Computed values

LiAgRa2F6 (space group Fm-3m) by r2SCAN+rVV10 (remark: without LO-TO splitting) -> highest zone-center phonon frequency 460 cm⁻¹
Sc(SCN)2Cl (space group C2/m, monoclinic) by r2SCAN+D4 (remark: without LO-TO splitting) -> highest zone-center phonon frequency 2117 cm⁻¹